water interstitial (H2O or 2 OH) in amorphous In-Ga-Zn oxide of atomic ratio In:Ga:Zn = 1:1:4, at a site beside a void where it rests at charge 0 as two hydroxyls, with O bonded to Zn at 2.06 Å, Zn at 2.14 Å, In at 2.20 Å, and O bonded to Zn at 2.06 Å, In at 2.20 Å by HISS (remark: a learned potential made the glass; not checked against measurements, and a related check on crystals missed; one site in one model; includes a lasting rearrangement of the glass) -> reaction energy for dissociation of the molecule into two hydroxyls -1.60 eV